First-principles data

According to r2SCAN+rVV10, RbMnThS4 (space group P-1) has a volume of 26 Å³/atom.
At the r2SCAN level, Ba3Pd3Ga (space group C2/m) shows a volume of 29 Å³/atom.
According to r2SCAN, LiPr4CuO8 (space group Cmmm) has a volume of 13 Å³/atom.
According to r2SCAN, FrAsO2 (space group Pbcm, orthorhombic) has a volume of 24 Å³/atom.
According to r2SCAN, G-phase Sc6Ni16Si7 has a volume of 13 Å³/atom.
At the r2SCAN level, intermetallic Ni3PtZn4 (space group Pmmm, orthorhombic) shows a volume of 12 Å³/atom.
At the r2SCAN+U level, tetragonal sodium cobalt diphosphate shows a volume of 13 Å³/atom.
According to r2SCAN+rVV10, Rb2KGeBr5 (space group Cmc2_1, orthorhombic) has a volume of 34 Å³/atom.